| Formula | Method | Binding energy [meV/Å²] | Spacing [Å] | Interface dipole [eV] |
|---|---|---|---|---|
| Mo<sub>x</sub>W<sub>1−x</sub>S<sub>2</sub> (x = 0.5)/WS<sub>2</sub> vdW heterojunction | r2SCAN+rVV10 | 17.94 | 3.405 | -0.008 |
| In2Se3-tet on PbI2 | r2SCAN+rVV10 | 9.62 | 3.652 | 0.037 |
| SnSe<sub>2</sub>/TeO<sub>2</sub> vdW heterojunction | r2SCAN+rVV10 | 13.55 | 3.139 | 0.052 |
| MoSSe/GaGeTe vdW heterojunction | r2SCAN+rVV10 | 15.03 | 3.684 | 0.074 |